Simulation summary

| Formula | System | Method | Remark | Nonradiative hole capture barrier in the Marcus approximation, charge state +1 before capture [eV] |
|---|---|---|---|---|
| gallium nitride (GaN) | Ru at the Ga position (Ru<sub>Ga</sub>), M<sub>tot</sub> = 1 μ_B at q = +2, M<sub>tot</sub> = 0 μ_B at q = +1 | HISS | such barriers missed their lab check, and real ones can be far lower | 0.00 |